First-principles data

- zinc-blende gallium monoarsenide, Bi_Ga, neutral: PBEsol (partly with r²SCAN force constants) + T-matrix (remark: not checked against measurements; from a small supercell, whose images affect the defect strongly) frequency of resonant phonon scattering 1.1 THz
- CH₃CC on Mo(110): optB88-vdW//rev-vdW-DF2 (remark: the same calculation in rev-vdW-DF2 missed its lab check) energy of formation from CH₄(g) and H₂(g) 1.52 eV